| Formula | Space group | System | Functional | Remark | Isotropic component of the ¹⁷⁷Hf hyperfine tensor [MHz] | ¹⁷⁷Hf anisotropic hyperfine parameter b (A∥ = a + 2b) [MHz] |
|---|---|---|---|---|---|---|
| m-hafnium oxide | - | pair made of an O vacancy defect and a Sc dopant on a Hf site, charge +2, spin 1/2, on the O site with 3 Hf at a mean 2.08 Å, about C1 symmetry, nucleus: Hf with 6 O at 2.02 to 2.22 Å, 3.61 Å from the atom with the most spin | PBEsol on HSE06 geometries | the isotropic part lacks core polarization | -5.15 | 0.20 |
| HfZrO4 | Pc | F on O's site next to Y on Hf's site, polar orthorhombic phase, Hf and Zr in alternate (001) planes, charge -1, spin 1/2, on the O site with 1 Hf and 2 Zr at a mean 2.11 Å, about C1 symmetry, nucleus: Hf with 7 O at 2.06 to 2.23 Å, 3.39 Å from the atom with the most spin | HSE | hardly checked against measurements for such a metal; this charge is never the stable one; the isotropic part lacks core polarization | 27.8 | -0.84 |